Within r²SCAN+U, NiFeO(PO4) (C2/c) is found to have an energy relative to competing phases of 12 meV atom⁻¹. Within r2SCAN, Ti6Nb7Mo3Cu2 (P4mm) is found to have an energy relative to competing phases of 49 meV atom⁻¹ and a D(EF) of 1.25 per eV per atom. Ni3Fe3Se5S3 (Cm) was studied in r2SCAN, where its energy relative to competing phases equals 16 meV atom⁻¹ and its D(EF) equals 0.33 per eV per atom. Within r2SCAN, ZrIrSn (F-43m) is found to have an energy relative to competing phases of 14 meV atom⁻¹. LiCoPdF6 (P-31c) was studied in r2SCAN, where its energy relative to competing phases equals -17 meV atom⁻¹. CaCuO2Br (Cmcm) was studied in r²SCANh, where its energy relative to competing phases equals -17 meV atom⁻¹. Ni2PtO4 (Cmmm) was studied in r²SCAN+U, where its energy relative to competing phases equals 28 meV atom⁻¹. Li47N11Te7 (Cm) was studied in r2SCAN, where its energy relative to competing phases equals 29 meV atom⁻¹. Within r2SCAN, RbRuIO6 (Imma) is found to have an energy relative to competing phases of 57 meV atom⁻¹. Mn2VO6 (P4_2/mnm) was studied in r²SCAN+U, where its energy relative to competing phases equals 16 meV atom⁻¹. Within r²SCAN+rVV10, BiAu3I6 (P312) is found to have an energy relative to competing phases of 37 meV atom⁻¹. Within r²SCAN+rVV10, Sr2(HSO4)2(SO4) (C2/c) is found to have an energy relative to competing phases of 36 meV atom⁻¹. Within r2SCAN, LiScZrO4 (Pmc2_1) is found to have an energy relative to competing phases of 42 meV atom⁻¹. MnSnO4 (P2/c) was studied in r²SCAN+rVV10, where its energy relative to competing phases equals 43 meV atom⁻¹. Within r²SCAN+U, Na5Co7F24 (P-1) is found to have an energy relative to competing phases of 20 meV atom⁻¹. VTcBr2Cl4 (C2) was studied in r²SCAN+U+rVV10, where its energy relative to competing phases equals -25 meV atom⁻¹. Within r2SCAN, CsMoF4 (P2/m) is found to have an energy relative to competing phases of -7 meV atom⁻¹. Within r²SCAN+U, CaScMoO4 (Pnma) is found to have an energy relative to competing phases of -9 meV atom⁻¹. Within r2SCAN, Cs2AuSn (P-4m2) is found to have an energy relative to competing phases of 36 meV atom⁻¹. Mn2C (Pnnm) was studied in r2SCAN, where its energy relative to competing phases equals -14 meV atom⁻¹. copper hydroxyfluoride (Pc) was studied in r²SCAN+rVV10, where its energy relative to competing phases equals 16 meV atom⁻¹. Zn2(Se2)2·11H2O (P2_1) was studied in r²SCAN+rVV10, where its energy relative to competing phases equals 33 meV atom⁻¹. RbLiAl2Se4 (Cc) was studied in HSEsol, where its energy relative to competing phases equals 47 meV atom⁻¹. cobalt trifluoride (I4/mcm) was studied in r²SCAN+U, where its energy relative to competing phases equals 18 meV atom⁻¹.